Calculated properties

Q: What does DFT (r2SCAN) give for a selenium-on-copper substitution in chalcopyrite copper gallium telluride (space group I-42d) (1 of 16 replaced)?
A: The total spin magnetic moment of the cell is 1 Bohr magnetons and the largest local magnetic moment (spin contribution) is 0.331 Bohr magnetons.

Task: estimate the DFT-LDA result for a neutral vacant bromine site in MgMnBi2S4Br2 (space group C2/m) (30-atom supercell) (remark: not the ground state; doubtful: the moment doesn't fit the electron count, so bands are partly filled on this k-mesh).
Answer: total spin magnetic moment of the cell 14.83 Bohr magnetons and largest local magnetic moment (spin contribution) 4.191 Bohr magnetons

Task: estimate the DFT (r2SCAN) result for a neutral vacant indium site in ScIn2N3 (space group Immm) (30-atom supercell).
Answer: total spin magnetic moment of the cell 3 Bohr magnetons and largest local magnetic moment (spin contribution) 0.401 Bohr magnetons

Q: What does DFT (PBEsol) give for a neutral Hf vacancy in HfCrFeAl (space group F-43m) (32-atom cell) (remark: doubtful: the moment doesn't fit the electron count, so bands are partly filled on this k-mesh)?
A: The total spin magnetic moment of the cell is 16.23 Bohr magnetons and the largest local magnetic moment (spin contribution) is 2.519 Bohr magnetons.

Q: What does BEEF-vdW give for a neutral vacant tellurium site (next to 1 Hf and 2 Zr) in ordered Hf0.75Zr0.25S1.25Te0.75 (space group Pm) (24-atom supercell) (remark: doubtful: the moment doesn't fit the electron count, so bands are partly filled on this k-mesh)?
A: The total spin magnetic moment of the cell is 1.711 Bohr magnetons and the largest local magnetic moment (spin contribution) is 0.320 Bohr magnetons.

Task: estimate the hybrid DFT (HSE06) result for a neutral vacant oxygen site (4-fold site) in Ni3O4 (space group Cmmm) (28-atom supercell).
Answer: total spin magnetic moment of the cell 17.99 Bohr magnetons and largest local magnetic moment (spin contribution) 1.762 Bohr magnetons

Q: What does DFT (PBEsol) give for Cd substituting for Li in antifluorite Li2S (space group Fm-3m) (1 in 32)?
A: The total spin magnetic moment of the cell is 1 Bohr magnetons and the largest local magnetic moment (spin contribution) is 0.153 Bohr magnetons.

Task: estimate the DFT (r2SCAN) result for a neutral Na vacancy in CsNa2CuO2 (space group I4/mmm) (30-atom cell).
Answer: total spin magnetic moment of the cell 1 Bohr magnetons and largest local magnetic moment (spin contribution) 0.100 Bohr magnetons

Task: estimate the DFT (r2SCAN) result for Mo substituting for Ta in ScGe2TaO8 (space group I-4) (1 in 4).
Answer: total spin magnetic moment of the cell 1 Bohr magnetons and largest local magnetic moment (spin contribution) 0.685 Bohr magnetons

Task: estimate the r2SCAN+D3(BJ) result for a fluorine-on-oxygen substitution (site 15 of 15) in Al10Ge2O19 (space group Cmc2_1) (1 of 38 replaced).
Answer: total spin magnetic moment of the cell 1 Bohr magnetons and largest local magnetic moment (spin contribution) 0.182 Bohr magnetons

Task: estimate the DFT (PBEsol) result for a hydrogen-on-oxygen substitution (next to 1 Ti) in Ba3ZrTi2O9 (space group Amm2) (1 of 18 replaced) (remark: doubtful).
Answer: total spin magnetic moment of the cell 0.363 Bohr magnetons and largest local magnetic moment (spin contribution) 0.125 Bohr magnetons

Q: What does vdW-DF-cx give for a neutral vacant scandium site (site 1 of 2) in ordered YSc0.75In0.25N2 (space group P2/m) (32-atom supercell) (remark: doubtful: the moment doesn't fit the electron count, so bands are partly filled on this k-mesh)?
A: The total spin magnetic moment of the cell is 2.163 Bohr magnetons and the largest local magnetic moment (spin contribution) is 0.249 Bohr magnetons.

Q: What does DFT (PBEsol) give for a ruthenium-on-silicon substitution in ε-iron monosilicide (1 of 16 replaced) (remark: doubtful: the moment doesn't fit the electron count, so bands are partly filled on this k-mesh)?
A: The total spin magnetic moment of the cell is 3.733 Bohr magnetons and the largest local magnetic moment (spin contribution) is 0.702 Bohr magnetons.

Q: What does vdW-DF give for a neutral vacant yttrium site (site 1 of 2) in ordered YSc1.5In0.5N3 (space group Pmm2) (24-atom supercell)?
A: The total spin magnetic moment of the cell is 1.062 Bohr magnetons and the largest local magnetic moment (spin contribution) is 0.224 Bohr magnetons.

Q: What does DFT-LDA give for a germanium-on-phosphorus substitution in MgP2H10O10 (space group P-1) (1 of 4 replaced)?
A: The total spin magnetic moment of the cell is 1 Bohr magnetons and the largest local magnetic moment (spin contribution) is 0.198 Bohr magnetons.

Task: estimate the mBEEF result for a beryllium-on-boron substitution in AgBGeO4 (space group I-4) (1 of 4 replaced).
Answer: total spin magnetic moment of the cell 1 Bohr magnetons and largest local magnetic moment (spin contribution) 0.152 Bohr magnetons

Q: What does r2SCAN+rVV10 give for a nickel-on-indium substitution in pyrochlore indium germanate (1 of 8 replaced)?
A: The total spin magnetic moment of the cell is 3 Bohr magnetons and the largest local magnetic moment (spin contribution) is 1.912 Bohr magnetons.

Q: What does r2SCANh give for a neutral vacant nitrogen site (site 2 of 2) in In3NP2 (space group P3m1) (36-atom supercell)?
A: The total spin magnetic moment of the cell is 1 Bohr magnetons and the largest local magnetic moment (spin contribution) is 0.074 Bohr magnetons.

Q: What does DFT (r2SCAN) give for a neutral vacant oxygen site (site 5 of 5) in vanadium(V) oxide (space group Cc) (28-atom supercell)?
A: The total spin magnetic moment of the cell is 2 Bohr magnetons and the largest local magnetic moment (spin contribution) is 0.731 Bohr magnetons.

Q: What does DFT-LDA give for a palladium-on-calcium substitution in cubic calcium metasilicate perovskite (space group Pm-3m) (doped with 12.5% palladium)?
A: The total spin magnetic moment of the cell is 1.997 Bohr magnetons and the largest local magnetic moment (spin contribution) is 1.225 Bohr magnetons.

Q: What does DFT (r2SCAN) give for a neutral vacant fluorine site (site 1 of 3) in Rb3RhF6 (space group P-1) (30-atom supercell)?
A: The total spin magnetic moment of the cell is 1 Bohr magnetons and the largest local magnetic moment (spin contribution) is 0.643 Bohr magnetons.

Q: What does DFT (r2SCAN) give for a neutral hydrogen interstitial in tricalcium uranate (space group R-3) (40-atom supercell)?
A: The total spin magnetic moment of the cell is 1.001 Bohr magnetons and the largest local magnetic moment (spin contribution) is 0.735 Bohr magnetons.

Task: estimate the hybrid DFT (HSE06) result for Fe substituting for Zn in Zr3Zn4Se (space group I4/mcm) (1 in 16) (remark: doubtful).
Answer: total spin magnetic moment of the cell 1.161 Bohr magnetons

Task: estimate the r2SCAN+D3(BJ) result for P substituting for O (site 2 of 3) in CsLi2H3O3 (space group P21/m) (8.33% P).
Answer: total spin magnetic moment of the cell 1 Bohr magnetons and largest local magnetic moment (spin contribution) 0.113 Bohr magnetons

Task: estimate the hybrid DFT (HSE06) result for a barium-on-rubidium substitution in Rb2Ag2ZrSe2Te2 (space group C2) (1 of 8 replaced) (remark: doubtful).
Answer: total spin magnetic moment of the cell 1 Bohr magnetons

Q: What does vdW-DF give for a silicon-on-bismuth substitution in cubic potassium bismuthide (1 of 8 replaced) (remark: doubtful: the moment doesn't fit the electron count, so bands are partly filled on this k-mesh)?
A: The total spin magnetic moment of the cell is 1.234 Bohr magnetons and the largest local magnetic moment (spin contribution) is 0.736 Bohr magnetons.

Task: estimate the DFT (r2SCAN) result for Fe substituting for Al in WAlO4 (space group C2/m) (1 in 8) (remark: doubtful).
Answer: total spin magnetic moment of the cell 5 Bohr magnetons and largest local magnetic moment (spin contribution) 3.939 Bohr magnetons

Q: What does hybrid DFT (HSE06) give for a neutral vacant ruthenium site in TbRuGa3 (space group Pm-3m) (30-atom supercell)?
A: The total spin magnetic moment of the cell is 36.33 Bohr magnetons and the largest local magnetic moment (spin contribution) is 6.064 Bohr magnetons.

Q: What does DFT (PBEsol) give for a neutral lithium interstitial in rubidium copper trichloride (space group C2/c) (40-atom supercell) (remark: doubtful: the moment doesn't fit the electron count, so bands are partly filled on this k-mesh)?
A: The total spin magnetic moment of the cell is 6.681 Bohr magnetons and the largest local magnetic moment (spin contribution) is 0.499 Bohr magnetons.

Q: What does DFT-LDA give for a gold-on-silicon substitution in stishovite (silica) (space group P4_2/mnm) (1 of 16 replaced)?
A: The total spin magnetic moment of the cell is 0.999 Bohr magnetons and the largest local magnetic moment (spin contribution) is 0.451 Bohr magnetons.

Q: What does DFT-LDA give for Mn substituting for Fe in RbFeS2 (space group Immm) (1 in 8)?
A: The total spin magnetic moment of the cell is 1 Bohr magnetons and the largest local magnetic moment (spin contribution) is 3.049 Bohr magnetons.

Task: estimate the DFT (PBEsol) result for a sulfur-on-oxygen substitution (next to 2 Ta) in barium iron tantalate (space group P4/mmm) (1 of 24 replaced) (remark: not the ground state; doubtful).
Answer: total spin magnetic moment of the cell 16.91 Bohr magnetons